Computed values

According to HSE06, a pair made of a substitutional C atom and a substitutional In atom in Si (charge 0, spin 1/2, about Cs symmetry, nucleus: Si with 4 Si at 2.34 to 2.36 Å, 3.77 Å from the atom with the most spin, mean of 2 alike) (remark: the cell is far too small for this state; the isotropic part lacks core polarization) has a principal ²⁹Si hyperfine value (smallest in size) of 0.01 MHz, a principal ²⁹Si hyperfine value (middle in size) of 0.07 MHz and a principal ²⁹Si hyperfine value (largest in size) of -7.40 MHz.